DFT results

| Crystal | Space group | Theory | Remark | Heat of formation [eV/atom] | experiment |
|---|---|---|---|---|---|
| tetragonal HfAlGa2 | #123 | MS-PBEl | - | -0.41 | - |
| cubic W4PdGaS8 | #216 | PET-OMat-S (machine-learned potential) | - | -0.48 | - |
| tetragonal Ni13CoIr2 | #123 | rev-vdW-DF2 | doubtful: it includes the strain energy of another functional's geometry | 0.12 | - |
| Ta2Nb3Ti2 | R-3m | r2SCAN+SOC | - | 0.06 | - |
| Ta2WTe3S3 | Cm | optPBE-vdW | - | -0.63 | - |
| rhombohedral Mg5PbSSe5 | #146 | DFT (LDA) | doubtful: it includes the strain energy of another functional's geometry | -1.09 | - |
| trigonal Sc2CuInO5 | #156 | MS-B86bl | doubtful: it includes the strain energy of another functional's geometry | -2.09 | - |
| Sc4AgNi2Cd | R-3m | DFT (PBEsol) | - | -0.33 | - |
| trigonal ordered AlTe0.25Se0.5S0.25 | #156 | SevenNet-l3i5+D3(BJ) (machine-learned potential) | - | -0.59 | - |
| monoclinic ordered ZnGeP0.5As1.5 | #5 | DFT (PBEsol) | - | -0.14 | - |
| Zr4As3O | Cmmm | DFT (PBEsol) | - | -1.35 | - |
| orthorhombic Y3NbO7 | #62 | DFT (PBEsol) | - | -3.42 | - |
| trigonal Ti2N2Se | #164 | hybrid DFT (HSE06) | - | -1.43 | - |
| rhombohedral CrNbO3 | #167 | DFT (PBEsol) | - | -1.96 | - |
| Zr2Hf2Ge3 | C2/m | DFT (PBEsol) | - | -0.47 | - |
| monoclinic ScGaCl6 | #5 | DFT (r2SCAN) | doubtful: it includes the strain energy of another functional's geometry | -1.84 | - |
| hexagonal Hf4SiC3 | #194 | hybrid DFT (HSE06) | doubtful: it includes the strain energy of another functional's geometry | -1.03 | - |
| InB4P3N2 | R3m | r2SCAN+rVV10 | - | -0.24 | - |
| monoclinic Sr4Zn2N2AsP | #6 | hybrid DFT (HSE06) | - | -0.86 | - |
| tetragonal ScMnGe | #129 | optPBE-vdW | - | -0.56 | - |
| monoclinic Pt2TaTe6 | #12 | vdW-DF3-opt1 | doubtful: it includes the strain energy of another functional's geometry | -0.21 | - |
| tetragonal UCuAs2 | #129 | hybrid DFT (HSE06) | doubtful: it includes the strain energy of another functional's geometry | -0.85 | - |
| monoclinic GaN4 | #12 | PET-OMat-S (machine-learned potential) | - | 0.51 | - |
| Ta2W3TiC6 | P4mm | PET-OMat-S (machine-learned potential) | - | -0.25 | - |
| tetragonal ZrNb2Mn3 | #139 | MACE-MPA-0 (machine-learned potential) | - | -0.12 | - |
| orthorhombic Zr2NbCo2 | #71 | PET-OMat-S (machine-learned potential) | - | -0.25 | - |
| ScPtCuTl | F-43m | DFT (LDA) | - | -0.47 | - |
| dehydroxylated pyrophyllite (Al2Si4O11) | #2 | r2SCAN+D4 | doubtful: it includes the strain energy of another functional's geometry | -3.14 | - |
| Nb2MoSe4Te2 | P-6m2 | rev-vdW-DF2 | - | -0.66 | - |
| hexagonal Co2Si (dicobalt silicide) | #194 | LAK | doubtful: it includes the strain energy of another functional's geometry | 0.04 | Co2Si (Pnma): formation enthalpy -27.6 kcal/mol (298 K, listed as formation energy) |
| tetragonal Gd2Cu2In | #127 | MACE-MPA-0 (machine-learned potential) | - | -0.39 | - |
| TaMnCoRh | I-4m2 | DFT (PBEsol) | - | -0.23 | - |